Computed values

[HSE06 hybrid DFT] rutile SnO2, carbon on the oxygen site (C_O), charge +3, spin 1/2, about C1 symmetry, nucleus: Sn with 5 O at 2.00 to 2.04 Å, 2.81 Å from the atom with the most spin (remark: this charge is never the stable one; a lower, rearranged state exists; the isotropic part lacks core polarization): smallest-magnitude principal value of the ¹¹⁹Sn hyperfine tensor = -294 MHz, intermediate-magnitude principal value of the ¹¹⁹Sn hyperfine tensor = -296 MHz, largest-magnitude ¹¹⁹Sn A-tensor principal component = -405 MHz